Calculated properties

We ran HSE06 hybrid DFT on a vacancy on the Si sublattice in 3C-silicon carbide (space group F-43m) (3C polytype, charge +1, spin 1/2, about C2v symmetry, nucleus: C with 3 Si at 1.86 to 1.87 Å, 3.44 Å from the atom with the most spin, mean of 2 alike) (remark: a lower, rearranged state exists; the state is in doubt; may be spin-contaminated) and found that its ¹³C Fermi contact term a is -38.9 MHz, its anisotropic ¹³C HFC A_aniso (A∥ = A_iso + 2A_aniso) is -30.6 MHz, its net spin within the atom's Voronoi cell is -0.360 electrons, its PAW-sphere s spin population of the atom is -0.011 electrons and its p-orbital spin population in the atom's PAW sphere is -0.168 electrons.